Computed values

Formula; Case; Method; Remark; Core-level In 3d binding-energy shift (relative to its element's mean in the defect-free film) [eV]
a-InGaZnO4 model prepared by cooling at 270 K/ps; "In atom (with a share of the trapped electrons; neighbours O at 2.12, 2.23, 2.38 and 2.51 Å; nearest metal Zn at 2.80 Å; 2.46 Å from the defect) at interstitial H (charge -1; as a hydroxyl; nearest metals Ga at 2.4 Å, In at 2.5 Å, Zn at 2.6 Å, In at 2.7 Å and Zn at 2.7 Å)"; LAK ΔSCF on r2SCAN geometries; "not checked against measurements; a learned potential made the glass; it may ionize in a larger cell; metals trap two of the electrons, and in HSE06 such forms are almost never as stable as charge +1; includes a lasting rearrangement of the glass; without the cell's charged background, about 0.2 eV higher per unit of positive charge"; -0.63